Simulation summary

With HSE, we obtain for BaPb2PdO4 (I4/mmm) (remark: doubtful: it includes the strain energy of another functional's geometry) an energy of mixing from Ba3PdO4 and Pb3PdO4 in the I4/mmm structure of 56.57 meV/atom.
With LDA, we obtain for Ba2PbPdO4 (I4/mmm) (remark: doubtful: it includes the strain energy of another functional's geometry) an energy of mixing from Ba3PdO4 and Pb3PdO4 in the I4/mmm structure of -75.56 meV/atom.